DFT results

cubic Sc3CuO (#221)
functional: DFT (r2SCAN)
E_form: -1.39 eV atom⁻¹

trigonal GeAs4STe6 (#164)
functional: DFT-LDA
E_form: -0.06 eV atom⁻¹